TiCo2Hg [Fm-3m], (110) surface, 4.3 Å film
functional: DFT-PBE
work function Φ: 4.35 eV

TiSi (010) surface [Cmmm, orthorhombic], t_film = 8.2 Å
functional: WC
work function Φ: 3.34 eV

CaGa2 [P63/mmc], (10-10) surface, 7.8 Å film
functional: DFT-PBE
work function Φ: 4.39 eV

HfZrN2 [I41/amd], (001) surface, 6.8 Å film
functional: vdW-DF-cx
work function Φ: 2.13 eV